Calculated properties

Task: estimate the r2SCAN+rVV10 result for AlN with 16.7% cation-site La doping in the layered-hexagonal (h-BN-type) phase, layers held planar (epitaxially strained to the (0001) plane of the wurtzite phase at 0% biaxial strain, single Al40La8N48 SQS).
Answer: effective coordination number of aluminum 3.5, average bond length of Al 1.858 Å, effective coordination number of lanthanum 3.7, average bond length of La 2.318 Å, effective coordination number of nitrogen 3.0 and average bond length of N 1.859 Å